crystal; space group; system; method; remark; result
lanthanum magnesium nitride (LaMgN3); P-1; -; DFT-r2SCAN; metallic, and in good metals electrons carry most of the heat; "Pugh's ratio B/G 1.47; longitudinal elastic wave velocity (vl) 5.72 km s⁻¹; transverse elastic wave velocity vt 3.41 km s⁻¹; mean sound speed 3.78 km s⁻¹; characteristic Debye temperature Θ 470 K; minimum lattice thermal conductivity κ_min 1.2 W/m·K"
CsO8P2W; C2/m; -; r2SCAN+U; -; largest local spin moment inside an integration sphere 0.47 Bohr magnetons
AsSbTe2Y4; P2/m; -; r2SCAN+rVV10; -; "ε1 at 633 nm 6.0; imaginary part of the dielectric function at 633 nm 4.4"
Sc-Hf-Rh-Pd compound ScHfRhPd; F-43m; -; DFT-r2SCAN; -; "colour parameter L* 70; CIELAB a* 11; yellowness (b*) 20; C* (CIELAB color) 22"
C7H13InO2; P-1; -; DFT-HSE06; -; theoretical band gap 3.90 eV
yttrium tungsten germanide (YWGe3); P6_3/mmc; -; DFT-r2SCAN; -; "absorptive part of the interband relative permittivity at 0.5 eV 30; absorptive part of the interband relative permittivity at 0.75 eV 43; absorptive part of the interband relative permittivity at 1 eV 31; absorptive part of the interband relative permittivity at 1.25 eV 30; absorptive part of the interband relative permittivity at 1.5 eV 22; absorptive part of the interband relative permittivity at 2 eV 17"
Rh-Pd-Cu compound RhPd6Cu; P4/mmm; -; DFT-r2SCAN; -; "absorptive part of the interband relative permittivity at 0.5 eV 121; absorptive part of the interband relative permittivity at 0.75 eV 97; absorptive part of the interband relative permittivity at 1 eV 68; absorptive part of the interband relative permittivity at 1.25 eV 43; absorptive part of the interband relative permittivity at 1.5 eV 33; absorptive part of the interband relative permittivity at 2 eV 21"
Ta-Cr-Al compound TaCrAl; Amm2; -; DFT-r2SCAN; -; theoretical band gap in the presence of spin-orbit coupling 0.00 eV
iron vanadium chloride (Fe2VCl8); C2/m; -; DFT-HSE06; -; theoretical lowest direct bandgap 1.91 eV
CKN5O2; P2_1/c; -; DFT-r2SCAN; -; "∂Eg/∂p -62.0 meV/GPa; theoretical band gap volume deformation potential 0.83 eV; theoretical slope of the minimum direct gap vs. ln(V/V0) 0.87 eV; inverse volume compressibility 13.4 GPa"
C2GaLiO6; R-3; -; DFT-r2SCAN; -; "me* in the ab plane 0.72 m₀; electron effective mass along c 1.4 m₀"
GdPdSb; P63mc; -; DFT-r2SCAN; -; net magnetization 0.00 μB/atom
K2MnBr4Cl2; I4/mmm; -; r2SCAN+U+rVV10; -; average electron effective mass 0.91 m₀
AcBrN2Pu; P2_1/m; -; DFT-r2SCAN; -; "Bader volume averaged over Ac sites 25.3 Å3; Bader volume averaged over Pu sites 21.6 Å3; Bader volume averaged over N sites 16.6 Å3; Bader volume averaged over Br sites 41.9 Å3"
LaRbSeTe; R3m; -; r2SCAN+rVV10; -; "EFG tensor eigenvalue Vzz for Rb -3.03 ×10²¹ V/m²; EFG asymmetry parameter η at the Rb site 0.00; unsigned quadrupole coupling constant (QCC) of Rb 9.77 MHz; highest Rb NQR frequency 4.88 MHz; EFG tensor eigenvalue Vzz for La 3.63 ×10²¹ V/m²; EFG asymmetry parameter η at the La site 0.00"
cesium platinum antimonide (Cs2PtSb2); Cmcm; -; DFT-HSE06; -; theoretical band gap 1.24 eV
lithium protactinium tin telluride (Li3PaSn2Te6); C2/m; -; r2SCAN+rVV10; -; average volume per atom 29.1 Å^3/atom
Ni12IrZn3; P4/mmm; -; DFT-r2SCAN; -; average volume per atom 11.2 Å^3/atom
Sr4Hf3O10; Cmce; -; DFT-HSE06; -; "theoretical lowest direct bandgap 5.79 eV; theoretical band gap in the presence of spin-orbit coupling 5.75 eV; theoretical lowest direct bandgap including spin-orbit interaction 5.77 eV"
Pt-Ag-Zn compound Pt3AgZn6; P2_1/m; -; DFT-r2SCAN; -; average volume per atom 14.4 Å^3/atom
zirconium tin sulfide (ZrSnS2); R-3m; Sn-119 Moessbauer spectrometry; DFT-r2SCAN; -; "δ(Sn) relative to CaSnO3 or SnO2 3.20 mm/s; QS(Sn) -1.36 mm/s; EFG tensor eigenvalue Vzz for Sn 16.4 ×10²¹ V/m²; EFG asymmetry parameter η at the Sn site 0.00"
ordered Hf0.5Ti0.5Ta7; Cmmm; -; DFT-r2SCAN; -; "unscreened Drude plasma frequency ħω_p 6.11 eV; lowest principal unscreened plasma frequency 5.29 eV; energy of the lowest plasmon mode 21.25 eV; plasmonic figure of merit −ε′/ε″ at 633 nm 0.93; αs (opaque sample) 31 %; T_lum (film thickness 10 nm) 48 %"
ordered RuI1.5Cl1.5; Pm; -; r2SCAN+rVV10; -; density of states at the Fermi level with spin-orbit coupling 0.18 per eV per atom
Ba-Pt-Au-In compound Ba8PtAu2In; P2/m; -; DFT-r2SCAN; -; total spin magnetization with SOC 0.22 μB per formula unit